crystal  symmetry  case  functional  remark  result
Pt2Al3  P-3m1, #164  Al–vacancy pair on the Pt sublattice  r2SCAN + transition-state theory with r2SCAN vibrations  this method missed its lab check on diffusion in compounds; a lower path may exist  base-10 logarithm of the c-axis defect diffusivity in cm²/s at 300 °C -30.6
Mo3Al  Pm-3n, #223  missing Al atom (VAl)  PBEsol + transition-state theory with r2SCAN vibrations  the same calculation in r2SCAN missed its lab check on diffusion in compounds  log₁₀ of the defect's own diffusivity (cm²/s, not multiplied by defect concentration) at 300 °C -34.0